| Compound | Case | Theory | Remark | Overall ΔE per removed atom [eV] |
|---|---|---|---|---|
| fluorinated (-111) facet of m-ZrO2 carrying 18.0 F per square nanometre | reaction Zr* + 4 F* + 2 iPrOH(g) → Zr vacancy + ZrF2(OiPr)2(g) + 2 HF(g) at a top Zr atom (originally bonded to 6 F; already out on the surface, 6.4 Å from its lattice site), reconstructed surface, 1.33 nm² cell | rev-vdW-DF2//r²SCAN+rVV10 | r2SCAN+rVV10 missed its lab check on which materials etch; the last uptake includes an O atom's return to its site; the surface has many rebuilt forms, and lower ones may exist; the surface is metastable, as it has a lower form | 2.73 |